DFT results

Task: estimate the r2SCAN+rVV10 result for a pseudomorphic Pb film on monolayer WSe2 (3 monolayers).
Answer: work function 4.14 eV, shortest distance from the first layer to substrate Se 3.82 Å, Bader charge per atom of the first layer 0.06 e and magnitude of the top layer's Hirshfeld spin moment per atom 0.00 μB